compound & space group & system & method & remark & CQ(⁶⁹Ga) [MHz] & integrated spin magnetization in the atom's Voronoi volume [electrons] \\
\hline
wurtzite gallium nitride & P63mc & In–Mg complex (In_Ga–Mg_Ga), charge 0, spin 1/2, about C1 symmetry, nucleus: Ga with 4 N at 1.91 to 1.96 Å, 1.91 Å from the atom with the most spin, the 2nd highest in isotropic coupling's size of 3 such & DD-PBE0 on HSE06 geometries & may not be the lowest state of this charge; the cell is far too small for this state; sensitive to the k-mesh & -12.3 & -0.002 \\
β-gallium oxide & C2/m & Al–Be complex (Al_Ga–Be_Ga), charge 0, spin 1/2, on the Ga site with 4 O at a mean 1.84 Å and the Ga site with 6 O at a mean 2.00 Å, about C1 symmetry, nucleus: Ga with 6 O at 1.94 to 2.09 Å, 4.2 Å from the atom with the most spin & r2SCAN on HSE06 geometries & - & 9.14 & 0.000 \\